Calculations on a surface O atom (bonded to 2 Si, and to Hf of the adsorbate; 0.7 Å below the adsorbate-free surface's top heavy atom) beside intact adsorbed Hf(MeCp)2Me(OMe) on dehydrated amorphous SiO2 surface exposing strained silicon atoms and bearing 1.4 free OH groups per square nanometer (θ = 0.69 nm⁻²) with r2SCAN+rVV10 (remark: one small patch, and a learned potential made the glass; the surface is metastable, as it has a lower form) yield a shortest bond length O-Si of 1.63 Å, a longest bond length O-Si of 1.97 Å and a bond length O-Hf (to the adsorbate) of 2.38 Å.